Na2Ni2TiO5 (Cm) by r2SCAN+U -> density 4.76 g/cm³, energy above competing phases 74 meV/atom
Ba2F12Rb2V3 (R-3, #148) by r2SCAN+rVV10 -> formation energy -3.40 eV per atom
MgAl2S4 (magnesium thioaluminate) (R3m, #160) by r2SCAN -> magnetic moment 0.00 μB per atom
Li2Si2O5 (Ccc2) by HSE06 -> theoretical least direct gap 7.24 eV
AgNaP2S6 (C2, #5) by HSE06 -> formation energy -0.44 eV per atom
Na3TlSnSe4 (P-43m) by r2SCAN -> formation energy -0.85 eV per atom
GeO6Si2 (Cm, #8) by r2SCAN -> density 2.19 g/cm³, energy above competing phases 49 meV/atom, cohesive energy 5.93 eV/atom
B2BeO6Sn (R-3, #148) by DD-r2SCANH with spin-orbit coupling -> excess of the least direct gap over the band gap by DD-r2SCANH 0.00 eV